Simulation summary

gas-phase dissociative ionization e⁻ + AlF3(SMe2) → AlF2(SMe2) + F⁺ + 2 e⁻ by B2GP-PLYP-D3(BJ)//ωB97X-D3(BJ) (remark: not checked against measurements) -> minimum energy thermochemically required for the reaction at 0 K 24.37 eV
5.7 HF/nm² adsorbed on hydroxylated monoclinic HfO2(001) with an initial bridging-OH coverage of 7.6 nm⁻², 1.05 nm² cell by r2SCAN+rVV10 (remark: a rebuilt layer, which a real surface needn't reach; from a provisional projection) -> mean ICOHP for H-O pairs where the added H binds to 1 O -9.21 eV, mean ICOBI per H–O bond, added H with 1 O neighbours 0.74